First-principles data

## isolated slab with 6 metal-atom layers built from bulk Fm-3m HfO2 in the (100) orientation, clean slab with symmetry constraints
r2SCAN+rVV10 results
remark: the same calculation in HSE06 missed its lab check; keeps its phase only while its symmetry is held; the k-mesh can miss a band edge
IP (bulk VBM, average of both sides): 8.12 eV

## a free-standing (001) film of 12 cation layers cut from polar orthorhombic (Pca21) Hf0.5Zr0.5O2, polar axis c, Hf and Zr in alternate planes, with 2 H2O taken up on each face and 1 × (H⁺ taken off on the positive face and H⁺ added on the negative face) per 26 Å² cell
one-shot HSE06 on r2SCAN+rVV10 orbitals and geometries results
remark: this method missed its lab check; sensitive to the arrangement of H; the k-mesh can miss a band edge
ionization energy from the bulk VBM at the positive polar surface: 7.00 eV
bulk-referenced ionization potential of the negatively polarized surface: 5.99 eV

## substrate-free ZrO2 film with a thickness of 6 cation layers, cut parallel to the (010) plane of the polar Pca21 crystal, polar axis ∥ c, 2 O_ads (peroxide)/27 Å² on each face
r2SCAN+rVV10 results
remark: not checked against measurements; the k-mesh can miss a band edge
mean ionization potential (IP) of the top and bottom surfaces: 7.95 eV
EA (average of both surfaces): 4.87 eV
computed bandgap energy (counting any surface states): 3.08 eV